Computed values

We ran r²SCAN on the (101) surface of PdAg4Zn5 in P4/mmm (6.0 Å film) and found that its calculated band-gap energy is 0.00 eV.
When the (110) surface plane of monoclinic LaRhGe in C2/m (8.2 Å film) is calculated with LDA (remark: doubtful: it includes the strain energy of another functional's geometry), the E_surf is 1.56 J m⁻².
We ran r2SCAN+rVV10 on Ge substituting for Al in Na3AlF6 in P21/c (1 in 4) and found that its total magnetization of the cell is 1 μB and its max. atomic spin moment ms is 0.303 μB.
We ran r2SCAN+SOC on ZrMoSi in Pnma (remark: doubtful: it includes the strain energy of another functional's geometry) and found that its formation energy per atom is -0.77 eV per atom.
We ran r²SCAN on orthorhombic Ga3AlAs2Sb2 in Cmm2 and found that its lattice parameter along the a axis is 8.354 Å, its cell length b is 8.356 Å and its c-axis length is 5.917 Å.
When a neutral nickel-on-cobalt antisite defect in tetragonal Fe5Co4Ni in P4/m (30-atom cell, from the pure elements) is calculated with SOGGA (remark: doubtful: it includes the strain energy of another functional's geometry), the formation energy is 0.29 eV.
We ran PBEsol on a slab cut parallel to the (010) plane of CaIr2B2 (about 9 Å thick, with Mg for the outermost Ca) and found that its D(E) averaged from about 0.2 eV below to about 0.2 eV above EF is 0.377 states/eV per atom.
When Rh substituting for Ir in SrCa2LaIr in P2/m (1 in 6) is calculated with HSE06 (remark: doubtful: it includes the strain energy of another functional's geometry), the ΔE_sub is -0.22 eV.
When a (100) film of ScMnSi (about 8 Å thick (on the ordered crystal's own axes), with Fe for the outermost Mn) is calculated with r²SCAN, the work function Φ is 3.80 eV.
We ran PBEsol on a neutral Ge vacancy in Li2SnGeS4 in Cm (32-atom cell) and found that its calculated maximum gap around the Fermi energy is 0.403 eV and its calculated HOMO-LUMO gap is 0.403 eV.
When monoclinic InGaS2 in C2/c is calculated with MGGAC, the hole effective mass (harmonic mean over directions) is 0.289 m_e.
We ran MACE-MPA-0 (machine-learned potential) on S substituting for Se (next to 3 Pd) in PtPd2Te4Se2 in Cm (1 in 6) and found that its ΔE_sub is 0.24 eV.
When hexagonal Sr6CuAg5Zn6 in P-62m is calculated with r2SCAN+D3(BJ), the D(E) averaged from about 0.4 eV below to about 0.4 eV above EF is 0.601 states/eV per atom and the mixing energy relative to SrAgZn and SrCuZn in the P-62m structure is -6.340 meV per atom.
When monoclinic CdHg6SeTe4S2 in Cm is calculated with r2SCAN-L (remark: doubtful: it includes the strain energy of another functional's geometry), the mixing energy relative to CdHg6SeTe6 and CdHg6SeS6 in the Imm2 structure is 8.313 meV per atom.
When the (100) surface plane of tetragonal Sc2O in I4_1/amd (10.9 Å film) is calculated with vdW-DF-cx, the calculated band-gap energy is 0.00 eV.
We ran HSE06 on a slab cut parallel to the (10-10) plane of LuAgSn (about 8 Å thick, with Cu for the outermost Ag) and found that its work function Φ is 4.47 eV.